crystal & system & functional & remark & result \\
\hline
bare Ru(0001) & reaction MoO2Cl2 → MoO2Cl* + Cl* at a full inhibitor layer of aniline (bound by aniline → C6H6N* + ½ H2; 1.9 per nm²), 1.57 nm² cell & rev-vdW-DF2//r2SCAN+rVV10 & not checked against measurements & ΔE_rxn (separated reactants → adsorbed products) -3.50 eV \\
HfHN(ads) → HfH(ads) + N(ads) on HfN(100) (Hf/N termination) & - & r2SCAN+rVV10//rev-vdW-DF2 & this method puts whole depositions too far uphill; the program warned about an electronic state & energy of reaction with all species adsorbed separately 2.81 eV \\
surface step CH3OH* + Br* → CH3O* + HBr* on an Mo(110) slab carrying 5.3 preadsorbed Br atoms per nm² & 1.12 nm² cell & rev-vdW-DF2 & not checked against measurements; the layer rearranges into a higher form than its reference, and a lower one may exist & energy of reaction with all species adsorbed separately 0.75 eV \\
clean (-111)-oriented slab of monoclinic ZrO2 & etch step *ZrCl + *O + HCl(g) → *ZrCl-Cl + *O-H (HCl splitting its H-Cl bond; once the site has reacted with 1 HCl), 1.33 nm² cell & ωB97M-V//r2SCAN+rVV10 & not checked against measurements & energy change from the separated reactants to the product -0.87 eV \\
reaction AlH2(N(CH3)3)* → AlH(N(CH3)3)* + H* on Al-terminated θ-CuAl2(001) & - & RPBE//rev-vdW-DF2 & this method puts whole depositions too far uphill & energy of reaction with all species adsorbed separately 0.19 eV \\
the reaction NiCl2* + SiI3* → NiCl* + SiClI3* on Ni-terminated δ-Ni2Si(100) (axes b < a < c) & - & optB88-vdW//rev-vdW-DF2 & this method puts whole depositions too far uphill & energy of reaction with all species adsorbed separately 1.19 eV \\
reaction Ni(iPr-dad)* → Ni(CH3CH(CH3)NCHCHNC(CH3)CH3)* + H* on Ni(111) & iPr-dad: 1,4-diisopropyl-1,4-diazabutadiene & RPBE//rev-vdW-DF2 & this method puts whole depositions too far uphill & energy of reaction with all species adsorbed separately 0.08 eV \\
H loss from adsorbed NHN to give N2* and H* on β-Mo2N(001) with Mo/N termination & - & r2SCAN+rVV10//rev-vdW-DF2 & not checked against measurements & energy of reaction with all species adsorbed separately -0.23 eV \\
4H-SiC(11-20) with all other sites capped by H & reaction SiH2(g) → SiH2* (addition to dangling bonds; one Si atom bonds to the bare site) at a bare Si atom, a neighbouring C bears H, 1.07 nm² cell & ωB97M-V//r2SCAN+rVV10 & not checked against measurements; a structure isn't fully relaxed & energy change on going from the separated reactants to the product -2.51 eV \\
reaction Al(hfac)(CH3)2* → Al(hfac)(CH3)* + CH3* on Rh(111) & hfac: hexafluoroacetylacetonate & r2SCAN+rVV10//rev-vdW-DF2 & this method puts whole depositions too far uphill; a bond is so stretched that an adsorbate may be little more than its pieces; the slab's lower magnetic state isn't used & energy of reaction with all species adsorbed separately -0.42 eV \\
*CH3CO + *O → *CH2CO + *OH on W(110) & - & rev-vdW-DF2 & not checked against measurements & energy of reaction with all species adsorbed separately 1.06 eV \\
H loss from cyclo[C(CCH)CHCHCHCH]* to the surface, giving cyclo[C(CCH)CCHCHCH]* + H*, on Al/Co-terminated CoAl(110) & - & r2SCAN+rVV10//rev-vdW-DF2 & not checked against measurements; the slab's lower magnetic state isn't used & energy of reaction with all species adsorbed separately 0.10 eV \\